Computed values

Crystal & Symmetry & Method & Result \\
\hline
rubidium uranium chloride (Rb₂UCl₆) & P2₁/c, monoclinic & r2SCAN+U & mean Bader charge (Rb) 0.89 e; mean Bader charge (U) 2.42 e; mean Bader charge (Cl) -0.70 e \\
CuB2O4 & I-42d & r²SCAN & Curie Weiss temperature -10 K \\